crystal	symmetry	functional	remark	total-energy difference E − E(ordered F-43m) [meV/atom]
CaTiIrAl	P4222	optB88-vdW	doubtful: it includes the strain energy of another functional's geometry	94.45
SnSiO4	R3m	OFR2	doubtful: the cells may differ in a second way, such as a distortion that only some of them made, so their differences needn't come from the stated change	-35.27
Co6BSnPb	P4_2/mmc, #131	r2SCAN	doubtful: it includes the strain energy of another functional's geometry	-3.712
MgLaYAl	P4/nmm, #129	HSE06	doubtful: it includes the strain energy of another functional's geometry	22.21
TiFeCoSi	P4_2/mmc, #131	SevenNet-0 (machine-learned potential)	-	108.7
TaTcIrAl	P42/mmc	RPA@r2SCAN	-	49.71
LiZrIrSn	P-43m, #215	LDA	doubtful: it includes the strain energy of another functional's geometry	280.5
NaLuRhSb	P-42m, #111	HSE06	doubtful: it includes the strain energy of another functional's geometry	152.9
LiTiPtGa	P4/nmm, #129	LDA (VWN)	doubtful: it includes the strain energy of another functional's geometry	296.9
LiScPdGe	P4/nmm	mBEEF	doubtful: it includes the strain energy of another functional's geometry	271.4
AuSnSb	P4/nmm	HSE06	doubtful: it includes the strain energy of another functional's geometry	25.41
AgSnBi	P-43m	r2SCAN	doubtful	-4.676
HfCoPdIn	P4_2/mmc, #131	r2SCAN	doubtful: it includes the strain energy of another functional's geometry	0.006
TaNbWMo	P4_222, #93	HSE06	doubtful: it includes the strain energy of another functional's geometry	-2.944
MgZrIrCo	P-43m, #215	PBEsol	doubtful	22.85
ZrAuIn	P4_2/mmc, #131	RPA@r2SCAN	-	333.8
HfRuRhIn	P4_2/mmc, #131	LAK	doubtful: it includes the strain energy of another functional's geometry	-3.143